[r2SCAN ΔSCF on r2SCAN+rVV10 geometries] hydroxylated monoclinic HfO2(-111), with 2.3 terminal OH and 2.3 bridging OH per nm², C atom (bonded to 3 H and Si; one of 6 alike) of intact adsorbed SiMe3(NHSiMe3), coverage 0.76 per nm² (remark: not checked against measurements): core-level C 1s binding-energy shift (relative to C bonded to 3 H and Si in gaseous SiMe3(NHSiMe3)) = -0.30 eV, initial-state part of the C 1s shift (relative to C bonded to 3 H and Si in gaseous SiMe3(NHSiMe3)) = 0.62 eV
[r2SCAN ΔSCF on r2SCAN+rVV10 geometries] hydroxylated m-ZrO2(001) at a bridging OH coverage of 7.5 nm⁻², C atom (in C9H17N2Zr; bonded to 3 H and N; C-N 1.47 Å; one of 2 alike) of the adsorbed product of the step O-H* + ZrCp(NMe2)3 → O-Zr(C5H5)(NMe2)2* + HNMe2, coverage = 0.93/nm2 (remark: not checked against measurements; the product may have lower forms): C 1s binding energy shift with respect to C bound to 3 H and one N in gas-phase CpZr(NMe2)3 = -0.42 eV, initial-state part of the C 1s shift (relative to C bonded to 3 H and N in gaseous ZrCp(NMe2)3) = 0.68 eV, final-state (screening) component of the C 1s core-level shift relative to C bonded to 3 H and one N neighbour in gaseous cyclopentadienyltris(dimethylamino)zirconium = -1.10 eV
[r2SCAN ΔSCF on r2SCAN+rVV10 geometries] dried amorphous SiO2 surface with strained, exposed Si and a free OH density of 1.4 nm⁻², C atom (bonded to 2 H and 2 C; C-C 1.51 to 1.52 Å) of intact adsorbed (benzene)(1,3-cyclohexadiene)ruthenium, coverage = 0.69/nm2 (remark: not checked against measurements; one small patch, and a learned potential made the glass; the surface is metastable, as it has a lower form): core-level C 1s binding-energy shift (relative to C bonded to 2 H and 2 C in gaseous Ru(C6H6)(chd)) = 1.61 eV, initial-state part of the C 1s shift (relative to C bonded to 2 H and 2 C in gaseous Ru(C6H6)(chd)) = 2.20 eV, final-state (screening) part of the C 1s shift (relative to C bonded to 2 H and 2 C in gaseous Ru(C6H6)(chd)) = -0.59 eV
[PBEsol ΔSCF on r2SCAN geometries] 4H-SiC (space group P63mc), Si on C's site next to interstitial O, 4H polytype, charge 0, on the C site with 4 Si at 1.89 Å, atom: C with 4 Si at 1.80 to 1.95 Å and 1 O at 2.30 Å, 2.3 Å from the defect (remark: such values missed their lab check): ΔEB(C 1s) relative to the same site in the perfect lattice = -0.44 eV, C 1s core-level shift with respect to the site-averaged pristine bulk value = -0.46 eV
[RPBE ΔSCF on r2SCAN+rVV10 geometries] bare θ-TaN(0001), ending in Ta, C atom (in C4H12NSi; bonded to 3 H and Si) of reacted SiMe3(NMe2) (split into C4H12NSi (on Ta), CH2 (on Ta) and H (on Ta)), coverage = 1.12/nm2 (remark: not checked against measurements; the surface is metastable, as it has a lower form; other products may be lower): core-level C 1s binding-energy shift (relative to C bonded to 3 H and Si in gaseous SiMe3(NMe2), after adding the adsorbate-free surface's work function) = -0.67 eV
[RPBE ΔSCF on r2SCAN+rVV10 geometries] Ru(0001), with a quarter layer of O in hcp hollows (2×2), C atom (in CH3Zn; bonded to 3 H and Zn) of reacted ZnMe2 (split into CH3Zn (on Ru) and CH3 (on Ru)), coverage 0.99 per nm² (remark: not checked against measurements; other products may be lower): ΔBE(C 1s) + Φ(adsorbate-free surface), relative to C coordinated to 3 H and one Zn in gaseous ZnMe2 = -1.54 eV
[PBEsol ΔSCF on r2SCAN+rVV10 geometries] clean RuAl(110) slab, C atom (bonded to H and 2 C, and to Ru of the surface; one of 4 alike) of intact adsorbed benzotriazole, coverage = 1.00/nm2 (remark: not checked against measurements): core-level C 1s binding-energy shift (relative to C bonded to H and 2 C in gaseous benzotriazole, a mean over 4 such atoms, after adding the adsorbate-free surface's work function) = -1.36 eV
[PBEsol ΔSCF on r2SCAN+rVV10 geometries] hydroxyl-terminated α-Al2O3(0001) at a bridging OH coverage of 15.3 nm⁻², C atom (in C8H8O2Ru; bonded to H, 2 C and Ru; C-C 1.43 to 1.52 Å, C-Ru 2.25 Å; one of 2 alike) of the adsorbed product of the step Ru(chd)(CO)3 → Ru(chd)(CO)2* + CO (chd = 1,3-cyclohexadiene), coverage = 0.73/nm2 (remark: not checked against measurements; the product may have lower forms): core-level C 1s binding-energy shift (relative to C bonded to H, 2 C and Ru in gaseous Ru(chd)(CO)3, C-C 1.43 to 1.51 Å, C-Ru 2.22 Å) = -1.63 eV
[r2SCAN ΔSCF on r2SCAN+rVV10 geometries] bare C54-TiSi2(001), C atom (in C9H24N3Ti; bonded to 3 H and N; C-N 1.47 Å; one of 2 alike) of reacted Ti(NEtMe)4 (split into C9H24N3Ti (on Si and Ti) and C3H8N (on Ti)), coverage 0.64 per nm² (remark: not checked against measurements; the thin slab distorts; the surface is metastable, as it has a lower form; other products may be lower): core-level C 1s binding-energy shift (relative to C bonded to 3 H and N in gaseous Ti(NEtMe)4, a mean over 4 such atoms, after adding the adsorbate-free surface's work function) = -1.51 eV, initial-state part of the C 1s shift (relative to C bonded to 3 H and N in gaseous Ti(NEtMe)4, a mean over 4 such atoms, after adding the adsorbate-free surface's work function) = 0.47 eV, final-state (screening) part of the C 1s shift (relative to C bonded to 3 H and N in gaseous Ti(NEtMe)4, a mean over 4 such atoms, after adding the adsorbate-free surface's work function) = -1.98 eV
[RPBE ΔSCF on r2SCAN+rVV10 geometries] bare Ir(111), C atom (bonded to 3 H and C) of intact adsorbed (1,5-cyclooctadiene)(ethylcyclopentadienyl)iridium, coverage 0.63 per nm² (remark: not checked against measurements; partly dissociated, with a bond stretched by over 18%; a charge-transfer final state, so the main line may lie higher): core-level C 1s binding-energy shift (relative to C bonded to 3 H and C in gaseous Ir(EtCp)(cod), after adding the adsorbate-free surface's work function) = -0.25 eV
[r2SCAN ΔSCF on r2SCAN+rVV10 geometries] Si0.5Ge0.5(100)-(2×1) slab whose dimer atoms each carry one H, C atom (in C5H11O2; bonded to 3 H and C; one of 3 alike) of reacted tBuCOOH (turned into C5H11O2 (with H from the slab, on Si)), coverage = 0.82/nm2 (remark: not checked against measurements; one random arrangement of the alloy; other products may be lower): core-level C 1s binding-energy shift (relative to C bonded to 3 H and C in gaseous tBuCOOH, a mean over 3 such atoms) = -0.88 eV, initial-state part of the C 1s shift (relative to C bonded to 3 H and C in gaseous tBuCOOH, a mean over 3 such atoms) = 0.17 eV, final-state (screening) part of the C 1s shift (relative to C bonded to 3 H and C in gaseous tBuCOOH, a mean over 3 such atoms) = -1.05 eV
[r2SCAN ΔSCF on r2SCAN+rVV10 geometries] clean Cu2O(111) slab, C atom (in C5HF6O2; bonded to O and 2 C; one of 2 alike) of reacted hexafluoroacetylacetone (enol) (split into C5HF6O2 (on Cu) and H (on O)), coverage = 0.81/nm2 (remark: not checked against measurements; another termination may be more stable; the surface is metastable, as it has a lower form; includes a rearrangement of the slab; other products may be lower; less sure, as electrons probably drifted into a level that the hole pulls down): core-level C 1s binding-energy shift (relative to C bonded to O and 2 C in gaseous Hhfac, a mean over 2 such atoms) = -3.03 eV, final-state (screening) part of the C 1s shift (relative to C bonded to O and 2 C in gaseous Hhfac, a mean over 2 such atoms) = -3.13 eV
[RPBE ΔSCF on r2SCAN+rVV10 geometries] Mo(110), with half a layer of O in threefold hollows (2×1), C atom (in C6H14N; bonded to H, N and 2 C; C-N 1.49 Å, C-C 1.53 to 1.54 Å) of the adsorbed product of the step SiH3(NiPr2) → SiH3* + NiPr2*, coverage 0.89 per nm² (remark: not checked against measurements; the product may have lower forms): core-level C 1s binding-energy shift (relative to C bonded to H, N and 2 C in gaseous SiH3(NiPr2), after adding the adsorbate-free surface's work function) = -1.18 eV
[HSE06 ΔSCF on r2SCAN+rVV10 geometries] amorphous Ta2O5 with 4.7 OH per nm², C atom (in C4H10Al; bonded to 3 H and C; C-C 1.54 Å) of the adsorbed product of the step O-H* + AlEt3 → O-AlEt2* + C2H6, coverage 0.79 per nm² (remark: not checked against measurements; one small patch, and a learned potential made the glass; the surface is metastable, as it has a lower form; the product may have lower forms): ΔBE(C 1s) vs. C bonded to 3 H and C in AlEt3(g) = -1.62 eV
[r2SCAN ΔSCF on r2SCAN+rVV10 geometries] hydroxylated wz-ZnO(0001) (5.6 μ-OH nm⁻²), C atom (in C9H21O3Ti; bonded to 3 H and C; one of 6 alike) of the adsorbed product of the step O-H* + Ti(OiPr)4 → O-Ti(OiPr)3* + iPrOH, coverage = 0.92/nm2 (remark: not checked against measurements; the slab has an unscreened polarization field; the product may have lower forms): core-level C 1s binding-energy shift (relative to C bonded to 3 H and C in gaseous Ti(OiPr)4) = -2.35 eV, initial-state part of the C 1s shift (relative to C bonded to 3 H and C in gaseous Ti(OiPr)4) = -1.42 eV, final-state (screening) part of the C 1s shift (relative to C bonded to 3 H and C in gaseous Ti(OiPr)4) = -0.93 eV
[PBEsol ΔSCF on r2SCAN+rVV10 geometries] clean AlN(10-10) slab, C atom (bonded to 3 H and Pt; C-Pt 2.05 Å; one of 2 alike) of adsorbed Pt(MeCp)Me3 (with a ligand detached from its metal), coverage = 1.08/nm2 (remark: not checked against measurements; partly dissociated, with a bond stretched by over 18%): core-level C 1s binding-energy shift (relative to C bonded to 3 H and Pt in gaseous Pt(MeCp)Me3) = -0.31 eV
[PBEsol ΔSCF on r2SCAN+rVV10 geometries] bare, unpassivated amorphous InGaZnO4, C atom (in a molecule with no bond to the surface; bonded to 3 H and Si; C-Si 1.86 Å; one of 3 alike) of intact adsorbed SiMe4, coverage = 0.86/nm2 (remark: not checked against measurements; one small patch, and a learned potential made the glass): core-level C 1s binding-energy shift (relative to C bonded to 3 H and Si in gaseous SiMe4) = 0.32 eV
[r2SCAN ΔSCF on r2SCAN+rVV10 geometries] (111)-oriented bixbyite Y2O3 with a bare surface, C atom (bonded to H and 2 O, and to O of the surface) of intact adsorbed HCOOH, coverage = 0.52/nm2 (remark: not checked against measurements; at best metastable, as a reacted form is lower): C 1s CLS (ref. C bonded to H and 2 O in HCOOH gas) = -2.29 eV, initial-state term of the C 1s core-level binding-energy shift relative to C with one H and 2 O neighbours in gaseous HCOOH = -0.21 eV, core-hole screening (final-state) term of the C 1s shift relative to C bonded to H and 2 O in gaseous HCOOH = -2.08 eV
[r2SCAN ΔSCF on HSE06 geometries] SiO2/4H-SiC (polar faces), C atom (bonded to 1 N at 1.62 Å and 4 Si at 1.84 to 1.88 Å; bonded to the added N; 1.7 Å into the 4H-SiC from the interface at the Si face (0001) of 4H-SiC) at a C dangling bond (backed by three Si, a C adatom over a second-layer C) with N in place of the C (charge +2; 0.1 Å into the 4H-SiC from the interface at the Si face (0001) of 4H-SiC) in a stack (remark: atoms' shifts narrowly missed their lab check; one small model of the interface): XPS binding-energy shift of C 1s from the same atom's defect-free value = 3.69 eV
[r2SCAN ΔSCF on r2SCAN+rVV10 geometries] clean β-Ga2O3(010) surface, C atom (bonded to O and Mo; one of 5 alike) of intact adsorbed Mo(CO)6, coverage = 0.73/nm2 (remark: not checked against measurements; the surface is metastable, as it has a lower form; less sure, as electrons probably drifted into a level that the hole pulls down): C 1s XPS chemical shift vs. C bonded to O and Mo in gaseous molybdenum hexacarbonyl = -0.01 eV, final-state (screening) part of the C 1s shift (relative to C bonded to O and Mo in gaseous hexacarbonylmolybdenum) = -1.11 eV
[PBEsol ΔSCF on r2SCAN+rVV10 geometries] clean GaAs(110) slab, C atom (bonded to H, 2 C and Pt) of intact adsorbed Pt(MeCp)Me3, coverage = 0.74/nm2 (remark: not checked against measurements; partly dissociated, with a bond stretched by over 18%): core-level C 1s binding-energy shift (relative to C bonded to H, 2 C and Pt in gaseous Pt(MeCp)Me3, 1.42, 1.43 and 2.33 Å from its heavy neighbours) = -1.14 eV
[PBEsol ΔSCF on r2SCAN+rVV10 geometries] (111)-oriented TiN with one NH on every N site of the next growth layer, C atom (in CH3O3S, which has no bond to the surface; bonded to 3 H and S) of reacted MeSO3H (split into CH3O3S (with no bond to the surface) and H (on N)), coverage = 1.08/nm2 (remark: not checked against measurements; an idealized termination; other products may be lower; the hole is probably overscreened in this small cell; a charge-transfer final state, so the main line may lie higher): core-level C 1s binding-energy shift (relative to C bonded to 3 H and S in gaseous MeSO3H, after adding the adsorbate-free surface's work function) = -3.46 eV
[r2SCAN ΔSCF on r2SCAN+rVV10 geometries] bare Co(0001), C atom (bonded to H, 2 C and Pt, and to Co of the surface; one of 2 alike) of intact adsorbed Pt(MeCp)Me3, coverage 1.19 per nm² (remark: not checked against measurements; at best metastable, as a reacted form is lower): core-level C 1s binding-energy shift (relative to C bonded to H, 2 C and Pt in gaseous Pt(MeCp)Me3, a mean over 2 such atoms, after adding the adsorbate-free surface's work function) = -0.59 eV, initial-state part of the C 1s shift (relative to C bonded to H, 2 C and Pt in gaseous Pt(MeCp)Me3, a mean over 2 such atoms, after adding the adsorbate-free surface's work function) = 1.68 eV, final-state (screening) part of the C 1s shift (relative to C bonded to H, 2 C and Pt in gaseous Pt(MeCp)Me3, a mean over 2 such atoms, after adding the adsorbate-free surface's work function) = -2.27 eV
[HSE06 ΔSCF on r2SCAN+rVV10 geometries] amorphous Si3N4 terminated with 4.3 F and 4.3 NH per nm², C atom (bonded to H and 2 C; one of 5 alike) of intact adsorbed aniline, coverage = 0.86/nm2 (remark: not checked against measurements; one small patch, and a learned potential made the glass; the surface is metastable, as it has a lower form): core-electron binding-energy shift of C 1s relative to C bonded to H and 2 C in aniline vapour, averaged over 5 such atoms = 0.03 eV
[HSE06 ΔSCF on r2SCAN geometries] zinc-blende InP (space group F-43m), C on P's site next to Se on P's site, charge 0, atom: C with 4 In at 2.20 to 2.24 Å, part of the defect (remark: such values missed their lab check; one k-point can split like atoms by about 0.3 eV): C 1s XPS chemical shift vs. C on the P site (q = -1) = 0.30 eV
[HSE06 ΔSCF on r2SCAN+rVV10 geometries] Cl/Si(100)-(2×1) (1 ML, one Cl per dimer atom), C atom (bonded to H, C and N; one of 2 alike) of intact adsorbed imidazole, coverage = 0.85/nm2 (remark: not checked against measurements; a bond of the surface opens; less sure, as electrons probably drifted into a level that the hole pulls down): core-level C 1s binding-energy shift (relative to C bonded to H, C and N in gaseous imidazole, a mean over 2 such atoms) = 0.79 eV
[RPBE ΔSCF on r2SCAN+rVV10 geometries] bare NiAl(110), C atom (bonded to H and 2 C; one of 3 alike) of intact adsorbed pyridine, coverage 1.08 per nm² (remark: not checked against measurements; a charge-transfer final state, so the main line may lie higher): core-level C 1s binding-energy shift (relative to C bonded to H and 2 C in gaseous pyridine, a mean over 3 such atoms, after adding the adsorbate-free surface's work function) = -1.09 eV
[PBEsol ΔSCF on r2SCAN+rVV10 geometries] bare Cu(111), C atom (bonded to 3 H and N; one of 4 alike) of intact adsorbed Hf(NEtMe)4, coverage 0.67 per nm² (remark: not checked against measurements): core-level C 1s binding-energy shift (relative to C bonded to 3 H and N in gaseous Hf(NEtMe)4, a mean over 4 such atoms, after adding the adsorbate-free surface's work function) = -0.61 eV
[r2SCAN ΔSCF on r2SCAN+rVV10 geometries] hydroxylated anatase TiO2(001), with 4.7 terminal OH per nm², C atom (in C2H4O; bonded to 3 H and C) of reacted MeCHO (turned into C2H5O2 (with OH from the slab, on Ti)), coverage 0.78 per nm² (remark: not checked against measurements; the real surface's full reconstruction is left out; other products may be lower): core-level C 1s binding-energy shift (relative to C bonded to 3 H and C in gaseous MeCHO) = -1.35 eV, initial-state part of the C 1s shift (relative to C bonded to 3 H and C in gaseous MeCHO) = -0.08 eV, final-state (screening) part of the C 1s shift (relative to C bonded to 3 H and C in gaseous MeCHO) = -1.27 eV
[HSE06 ΔSCF on r2SCAN+rVV10 geometries] bare Ge(100), with buckled dimers (p(2×2)), C atom (bonded to 3 H and C; one of 2 alike) of intact adsorbed Ru(EtCp)2, coverage 0.78 per nm² (remark: not checked against measurements; partly dissociated, with a bond stretched by over 18%): core-level C 1s binding-energy shift (relative to C bonded to 3 H and C in gaseous Ru(EtCp)2) = -0.34 eV
[RPBE ΔSCF on r2SCAN+rVV10 geometries] pristine aluminum (111) substrate, C atom (bonded to 3 H and C; one of 2 alike) of intact adsorbed acetylacetone (enol), coverage = 0.91/nm2 (remark: not checked against measurements; the hole is probably overscreened in this small cell): core-level C 1s binding-energy shift (relative to C bonded to 3 H and C in gaseous Hacac, a mean over 2 such atoms, after adding the adsorbate-free surface's work function) = -1.73 eV